Simulation summary

Task: estimate the DFT (r2SCAN) result for Cs2Ti2O5 in C2/m.
Answer: ΔEf -2.90 eV per atom